[DFT (r2SCAN)] Cr2La3N6 (space group No. 139), spin polarisation off: shear modulus = 74 GPa, modulus of elasticity = 193 GPa
[DFT-PBE] Cr2Si6V (space group No. 21): shear modulus = 155 GPa, modulus of elasticity = 366 GPa
[DFT-PBE] NiSi2Tb (space group No. 63): shear modulus = 65.7 GPa, modulus of elasticity = 167 GPa
[DFT (r2SCAN)] HfMoRe3Ta (space group No. 164): shear modulus = 69 GPa, modulus of elasticity = 190 GPa